PBEsol, at 300 K with vibrations predicts that ReRu (Pmma) has a V(300 K) from PBEsol including phonons of 13.97 Å³/atom.
PBE with spin-orbit coupling, by independent particles and with the shift to HSE06's gap, where absorption reaches 1 per μm gives Ag1 Au1 Lu2 Te4 (P2_1, monoclinic) (gap: HSE06, wavelength: 589, thickness: 500) an optical absorption edge (taken at α = 1 μm⁻¹, SOC included) of 1.80 eV.
r2SCAN+U gives F12 Ni5 (P2/m, monoclinic) a volume per atom of 11.4 Å³/atom.
r2SCAN+rVV10 gives KMoN6 (R-3m) (remark: the magnetic order is undecided) a maximum local moment m_max of 0.07 Bohr magnetons, a saturation magnetisation μ_0M_s of 0.05 T, a modulus of the electron spin polarization P(EF) of 17 % and an energy gain of the FM state over the most stable alternative spin configuration of 4 meV per magnetic atom.
r2SCAN+rVV10 predicts that Tl4InBr5 (R-3m) has a formation energy of -0.90 eV/atom.
r2SCAN+rVV10 gives La1 Rh1 Te1 (F-43m, cubic) a K0 of 97 GPa.
r²SCAN predicts that Co2GeSi2 (P-3m1) has a magnetic moment per atom of 0.00 μ_B/atom.
r²SCAN gives HfWRe (Cmcm) a lowest intraband plasma frequency over all polarization directions of 3.76 eV, a largest plasma energy ħω_p along any direction of 3.82 eV, an RMS Fermi velocity vF,rms of 4.11 10⁵ m/s, a resistivity × mean free path (ρλ) of 14.9 10⁻¹⁶ Ω m², a best-axis resistivity scaling figure of merit ρ0 × λ of 14.3 10⁻¹⁶ Ω m² and a product of bulk resistivity and mean free path along the least favourable axis of 15.4 10⁻¹⁶ Ω m².
HSE gives Ac3 Ag1 S7 Sn1 (P2_1, monoclinic) a calculated minimum direct band gap of 2.05 eV, a calculated density of 5.90 g/cm³ and a formation energy with respect to competing phases of 109 meV per atom.
r2SCANh gives HfO2 (I41/acd) a calculated Eg of 5.29 eV. Experiment gives HfO2 (amorphous) a band gap of 5.7 eV (electron energy loss spectroscopy).
HSE06 with spin-orbit coupling predicts that Pt3BrCl5 (P1) has an Eg,dir − Eg (HSE06+SOC) of 0.29 eV and an Eg(HSE06) − Eg(HSE06+SOC) of 0.03 eV.
r²SCAN gives Ga1 Lu1 Mn1 (P4/nmm, tetragonal) a calculated Eg of 0.00 eV.
GGA-PBE predicts that huntite-type NdSc3(BO3)4 has a formation energy of -3.02 eV/atom.
DD-r2SCANH gives Be1 C1 N2 (I-4m2, tetragonal) a bandgap difference (lowest direct − fundamental, DD-r2SCANH) of 0.51 eV.
r²SCAN gives TlScS2 (P63/mmc) a calculated density of 5.61 g/cm³, a formation energy with respect to competing phases of -20 meV per atom and a cohesive energy of 4.60 eV/atom.
r²SCAN gives Ca1 Pb3 Sr5 (P4/nmm, tetragonal) a calculated density of 4.79 g/cm³, a formation energy with respect to competing phases of 43 meV per atom and a cohesive energy of 2.86 eV/atom.